Simulation summary

zircon-type HfSiO4, V(O)-B(Si), global-minimum configuration found for each charge state
functional: HSE06
remark: it may have changed its form; not checked against measurements
change in formation energy at +2% biaxial strain in the (001) plane (charge +1, Fermi level at the valence band top): -3 meV